Computed values

[DFT-HSE06] interstitial H in the GeO2/Ge(001) interface region, 4.2 Å into the Ge from interface 1, bonded to 2 Ge at charge +1, bonded to 1 Ge at charge -1 (remark: one site in one model; a metastable level; its rebonding leaves an atom further out short of a bond; this method missed its lab check; includes rebonding): ΔQ (0/-1) = 11.1 amu^½ Å
[rev-vdW-DF2] reaction (Cp)* → cyclo[CCHCHCHCH]* + H* on Si-terminated TiSi(210) (axes b < c < a): C-H bond length in the transition state (breaking bond) = 1.61 angstrom, magnitude of the TS imaginary frequency with the slab atoms held fixed = 1098 cm^-1, q_Bader(ads) at the TS = -1.14 e, ZPE correction to the forward barrier = -0.21 eV
[r2SCAN-D4//ωB97X-D3(BJ)] the gas-phase dissociative ionization e⁻ + IrCl(PF3) → IrCl⁺ + PF3 + 2 e⁻ (remark: not checked against measurements): thermochemical threshold Eth(0 K) = 11.66 eV
[B3LYP-D4/C-PCM with no outer waters] [VOCl(OH)(H2O)3]⁺(aq), distorted octahedron, spin multiplicity 1: bond length r(O-H) at the H bearing the most positive charge = 0.973 angstrom, ZPVE = 246.7 kJ mol⁻¹, V coordination number = 6
[PBE0-D4//rev-vdW-DF2] solid IrF6, molecular crystal, space group Pnma, 4 formula units per primitive cell (remark: the same calculation in rev-vdW-DF2 missed its lab check on differences between like compounds): electronic energy change on sublimation (no vibrational terms) = 37.5 kJ mol⁻¹, ΔH_sub(298 K) = 32.4 kJ mol⁻¹, ΔE_disp (D4 part of the static sublimation energy) = 42.9 kJ mol⁻¹
[rev-vdW-DF2] atomic F adsorbed on bare Ru(0001), coverage 0.99 per nm²: shortest interfacial F-Ru bond, adsorbate F to substrate Ru = 2.25 angstrom
[DFT (LDA)] AbA CaC AbA CaC AbA-stacked 5-layer MoSe2, stacking written from the bottom layer up, anion sites capitalized (remark: not checked against measurements): average electrostatic potential at the atoms of layer 2 relative to those of layer 1 (layers numbered from the bottom) = 78.2 mV, average electrostatic potential at the atoms of layer 3 relative to those of layer 2 (layers numbered from the bottom) = -61.8 mV, average electrostatic potential at the atoms of layer 4 relative to those of layer 3 (layers numbered from the bottom) = 61.8 mV, average electrostatic potential at the atoms of layer 5 relative to those of layer 4 (layers numbered from the bottom) = -78.2 mV
[harmonic transition-state theory on RPBE//rev-vdW-DF2] the reaction NbBr* → Nb* + Br* on Si-terminated NbSi2(10-12) (remark: the surface itself rearranges): log10 of the backward rate constant in site⁻¹ s⁻¹ at 300 °C and unit coverages = 10.8
[HSE06 on r2SCAN geometries] amorphous Ga2O3, Ga atom (neighbours O at 1.87, 1.90, 1.91 and 1.94 Å; nearest metal Ga at 2.69 Å; 1.67 Å from the defect) at an O vacancy (charge +1; the missing O was bonded to 2 Ga; nearest metals Ga at 1.7 Å, Ga at 1.9 Å, Ga at 3.0 Å, Ga at 3.5 Å and Ga at 3.6 Å) (remark: not checked against measurements; a learned potential made the glass; this method's Ga and In couplings were 30 to 70% too small in two measured radicals; the isotropic part lacks core polarization; this form is never the stable one in HSE06): ⁶⁹Ga Fermi-contact hyperfine constant = 127 MHz, ⁶⁹Ga hyperfine tensor principal component with the smallest absolute value = 111 MHz, principal ⁶⁹Ga hyperfine coupling constant of intermediate magnitude = 113 MHz, principal ⁶⁹Ga hyperfine coupling constant of largest magnitude = 158 MHz
[DFT-HSE06] diamond (C), Si interstitial, in the energetically most favorable arrangement on its migration route (remark: the same calculation in r2SCAN missed its lab check): P_min (q = 0), lowest principal value of the elastic dipole tensor Pij (P > 0 for expansion) = 37.4 eV, P2 (q = 0), elastic dipole tensor eigenvalue with P1 ≤ P2 ≤ P3 (positive for expansion) = 42.8 eV, maximum eigenvalue of the elastic dipole tensor Pij for q = 0 (positive = expansive) = 87.6 eV
[r2SCAN on HSE06 geometries] monoclinic HfO2, H interstitial complexed with an O interstitial, charge 0, spin 1/2, about C1 symmetry, nucleus: O with 3 Hf at 2.03 to 2.11 Å, 2.35 Å from the atom with the most spin (remark: this charge is never the stable one): ¹⁷O quadrupolar coupling constant CQ = 0.97 MHz, site spin magnetisation (Voronoi-cell integration) = 0.086 electrons
[harmonic transition-state theory on r2SCAN+rVV10//rev-vdW-DF2] the reaction CCCH2CH(O)O* → CCCHCH(O)O* + H* on W(110) (remark: the same calculation in rev-vdW-DF2 missed its lab check on barriers): 200 °C forward rate constant, log10(k/s⁻¹) = 4.5, 300 °C forward rate constant, log10(k/s⁻¹) = 6.0, 400 °C forward rate constant, log10(k/s⁻¹) = 7.1, log10 of the backward rate constant in site⁻¹ s⁻¹ at 300 °C and unit coverages = 4.8
[r2SCAN+rVV10//rev-vdW-DF2] the reaction CH3NCH* → CH2NCH* + H* on Si-terminated IrSi(011) (axes b < a < c) (remark: the same calculation in rev-vdW-DF2 missed its lab check): activation energy (Ea) relative to the adsorbed reactant state = 1.48 eV
[HSE06-D3(BJ)//r2SCAN+rVV10] clean GaN(0001)-2×2 with Ga adatoms, neutral Al atom on Ga's site, 1.05 nm² cell (remark: r2SCAN+rVV10 missed its lab check): segregation energy from the fifth atomic layer to an adatom's place (negative if favourable) = 2.21 eV, segregation energy from the fifth atomic layer to the top atomic layer (a site that bears an adatom) (negative if favourable) = 0.62 eV, segregation energy from the fifth atomic layer to the top atomic layer (a threefold site) (negative if favourable) = 0.36 eV, seg. energy (5th → 3rd atomic plane, negative if the 3rd is preferred) = -0.09 eV
[PBE0-D3(BJ)//ωB97X-D3(BJ)] gas-phase dissociative ionization e⁻ + AlH2Me → AlH2 + CH3⁺ + 2 e⁻ (remark: not checked against measurements): thermochemical threshold Eth(0 K) = 13.35 eV
[DFT-r2SCAN] β-Si3N4, substitutional P on the Si site, charge -1, Cs symmetry, local vibrational mode: the only one found about its light atoms, mostly of atoms other than the defect's P, in a phonon gap (remark: further local modes may be missing; may lie within the host's longitudinal optical band): fraction of the mode's kinetic energy on an N atom 1.77 Å from the defect's P (larger fraction of 2 such atoms) = 0.24, mode kinetic energy fraction on N at 1.77 Å from the defect P atom (lower value of 2 such neighbors) = 0.22, fraction of the mode's kinetic energy on one N atom 1.72 Å from the defect P atom = 0.18, proportion of the vibrational mode's kinetic energy localised on the phosphorus of the defect = 0.06
[r2SCAN+rVV10] one Mo atom on suspended single-layer 1H-WS2 with two adjacent S2 double vacancies, each an empty column, at the transition state for crossing the sheet: out-of-plane distance from the centre plane of the sheet = 0.63 angstrom, Bader effective charge of Mo, positive for electron loss = 0.32 e, Hirshfeld spin moment of Mo = 0.00 Bohr magnetons, total spin magnetic moment = 0 Bohr magnetons, shortest Mo–W interatomic distance = 2.32 angstrom, shortest Mo–S interatomic distance = 2.60 angstrom
[PBE0-D3(BJ)//ωB97X-D3(BJ)] gas-phase dissociative ionization e⁻ + SbH2Me → SbH2 + CH3⁺ + 2 e⁻ (remark: not checked against measurements): thermochemical threshold Eth(0 K) = 12.35 eV
[HSE06 ΔSCF on r2SCAN geometries] wurtzite ZnO [P63mc], vacancy of Zn next to interstitial H, charge -1, atom: Zn with 4 O at 1.90 to 2.04 Å, 3.1 Å from the defect (remark: such values missed their lab check, which had only other elements): Zn 2p core-level shift relative to the perfect crystal = -0.70 eV
[DFT-PBEsol] missing Al atom in the fcc Al(311) surface, ideal bulk termination (remark: the same calculation in r2SCAN missed its lab check on pure metals' adatoms): migration barrier along [0-11] = 0.55 eV, diffusion activation energy (formation + migration) along [0-11] = 0.77 eV, barrier height for migration crosswise to [0-11] = 0.81 eV, diffusion activation energy (formation + migration) across [0-11] = 1.03 eV
[DFT-r2SCAN] amorphous multicomponent oxide with In, Ga and Zn cations in a mole ratio of 1:1:2, H atom (neighbours Zn at 1.65 Å (which has 3 O), Zn at 1.67 Å (3 O); nearest O at 2.88 and 2.96 Å) at an O vacancy holding one H (charge -1; as H on metal; the missing O was bonded to 1 In and 2 Zn; nearest metals Zn at 1.9 Å, Zn at 2.3 Å, Zn at 2.9 Å, In at 2.9 Å and Zn at 3.3 Å) (remark: such values missed their lab check, which had only other elements; a learned potential made the glass; it may ionize in a larger cell; metals trap two of the electrons, and in HSE06 such forms are almost never as stable as charge +1; includes a lasting rearrangement of the glass; the sign means little, as η is near 1): C_Q(²H) = -0.046 MHz, η (EFG) = 0.97
[rev-vdW-DF2 on r2SCAN+rVV10 geometries] phosphosilicate glass with one P to eight Si (modelled as Si32P4O74), reaction P-O + H2 → P-H + H-O of one molecule with one P-O bond, at one 1.55 Å bond picked as typical, with the attacked P bonded to 4 O, and the leaving O to 1 P and 1 Si at an angle of 145° to the bond (remark: not checked against measurements; the glass is a bond-switching model): reactant complex energy with respect to the isolated molecule and the empty glass = 0.21 eV
[r2SCAN ΔSCF on r2SCAN+rVV10 geometries] (111) face of TiN with NH filling all positions of the missing next nitrogen layer, C atom (in C6H18HfN3; bonded to 3 H and N; one of 6 alike) of the adsorbed product of the step N-H* + Hf(NMe2)4 → N-Hf(NMe2)3* + HNMe2, surface concentration Γ = 1.08 nm⁻² (remark: not checked against measurements; an idealized termination; the product may have lower forms; the hole is probably overscreened in this small cell): C 1s core-level shift relative to C bonded to 3 H and N in gas-phase Hf(NMe2)4 (adsorbate-free surface's work function added) = -2.68 eV, final-state (screening) part of the C 1s shift (relative to C bonded to 3 H and N in gaseous Hf(NMe2)4, after adding the adsorbate-free surface's work function) = -1.51 eV
[ωB97X-D3(BJ)] product complex of the gas-phase reaction Al(CH3CH(CH3)O)(CH3)2 + HOSiH2OSiH2OH → Al(OSiH2OSiH2OH)(CH3)2 + CH3CH(CH3)OH, singlet; second reactant: a molecular model of a pair of neighbouring silanols; surface modeled: silica: ΔS with respect to the free reactants at 298 K and 1 bar = -220.1 J/(mol K), q_Hirshfeld (first reactant fragment) = 0.12 e